| compound | space group | system | functional | remark | result |
|---|---|---|---|---|---|
| third transition state in the aqueous cleavage of the Si-N bond of Si(NH2)3-N(SiH3)2 (a cluster model of silicon nitride) by NH2OH (by its O) | - | 3 further explicit waters, etchant at 1 mol/L, associative path; at this point: Si-O forms | B3LYP-D4/C-PCM | - | r(Si–N_leaving) 1.778 Å; unsigned wavenumber of the imaginary mode 120 1/cm; length of the forming Si–O bond 2.700 Å; angle θ between the incipient bond and the bond to the leaving group (LG) 173 degrees |
| decomposition of adsorbed Ta(NH$_{2}$)Cl$_{3}$ to adsorbed Ta(NH)Cl$_{3}$ and adsorbed H on the nitrogen-terminated (10$\bar{1}$1) face of ε-TaN | - | - | r2SCAN+rVV10//rev-vdW-DF2 | the same calculation in rev-vdW-DF2 missed its lab check; the saddle is mainly another motion than the bond's breaking; further bonds break past the saddle | E$_{a}$ from the adsorbed reactant 0.97 eV |
| hydroxyl-terminated monoclinic HfO$_{2}$($\bar{1}$11) with 2.3 terminal and 2.3 bridged OH per nm² plus 2.3 coadsorbed H$_{2}$O per nm² | - | band of the bend of OH bonded to two Hf (the higher in wavenumber of 2 such; 3 modes per cell), 1.3 nm² supercell | PBEsol | not checked against measurements | IR intensity per cell with the field normal to the surface 7.7 km/mol |
| reactant complex of the gas-phase reaction Ru(chd)(CO)2 + Si(NH2)(OSiH3)3 → RuH(NHSi(OSiH3)3)(chd)(CO)2 | - | singlet; second reactant: a molecular model of an amino group on oxide; surface modeled: silicon oxynitride; chd: 1,3-cyclohexadiene | ωB97X-D3(BJ) | - | entropy relative to the separated reactants at 298 K and 1 bar -225.2 J/(mol K); length of the additional Ru-Si bond between the two reactants 2.39 Å; Mayer bond index of the additional Ru–Si bond joining the two reactants 0.73; length of the additional Ru-H bond between the two reactants 1.64 Å; Mayer bond index of the additional Ru–H bond joining the two reactants 0.56; Hirshfeld partial charge summed over the first reactant's atoms 0.20 e |
| polar orthorhombic (Pca21) HfO2 with Sr on 3.12% of the cation sites and compensating vacancies on 1.56% of the O sites | - | (001) film at 0% biaxial strain, one quasi-random Hf31SrO63 cell, uniform polarization reversal with oxygen crossing the cation planes, through Pbcm | PBEsol | the same calculation in r2SCAN+rVV10 missed its lab check; real films switch at far lower fields | forward intrinsic coercive field (maximum-slope estimate from the switching path) 19.6 MV/cm; intrinsic coercive field from the maximum slope of the switching path, backward 18.8 MV/cm |
| isolated neutral Br–W diatomic system | - | lowest-energy state found, with respect to the isolated atoms | scalar-relativistic CCSD(T) | not checked against measurements; lacks spin-orbit coupling, which matters here | interaction energy ΔE$_{int}$ at 1.8 Å 2.800 eV; interaction energy ΔE$_{int}$ at 2 Å -1.411 eV; interaction energy ΔE$_{int}$ at 2.2 Å -3.168 eV |
| dissociative electron attachment to gas-phase PI producing P⁻ and I | - | - | CCSD(T)//ωB97X-D3(BJ) | not checked against measurements | thermochemical reaction threshold ΔE(0 K) 1.33 eV |
| gaseous Ir(CO) | - | name: carbonyliridium | B2GP-PLYP-D3(BJ)//ωB97X-D3(BJ) | not checked against measurements | vertical ionization energy 8.80 eV; first adiabatic ionization energy 8.76 eV |
| L12 Mg$_{3}$In | Pm$\bar{3}$m, no. 221 | - | r2SCAN | not checked against measurements | fraction of the total Fermi surface area in closed electron pockets 76 %; open-sheet share of the Fermi surface area 20 %; relative Fermi surface area of closed hole-like pockets 3 % |
| Ru(0001), with a full layer of H in fcc hollows | - | - | r2SCAN on r2SCAN+rVV10 geometries | - | electron work function 5.00 eV |
| low-density a-InGaZnO$_{4}$ model with ρ = 4.75 g·cm⁻³ | - | O atom (bonded to 2 Ga and 1 Zn; 3.26 Å from the defect) at an O vacancy (charge +2; the missing O was bonded to 1 In, 1 Ga and 1 Zn; nearest metals Zn at 1.9 Å, In at 2.2 Å, Ga at 2.5 Å, Ga at 3.2 Å and Ga at 3.3 Å) | HSE06 on r2SCAN geometries | such values missed their lab check; a learned potential made the glass | C_Q (e²qQ/h) of ¹⁷O -5.16 MHz |
| otherwise hydrogen-saturated 2×1 silicon (001) surface | - | band of the antisymmetric Si-H stretch of SiH3 bonded to Ge (2 modes per cell) at the reacting site after the step SiH4(g) → SiH3* + H* (at the two atoms of one dimer (bare Ge and bare Ge)), 2.4 nm² supercell | rev-vdW-DF2 | the product may have lower forms | average length of the stretching bonds 1.496 Å |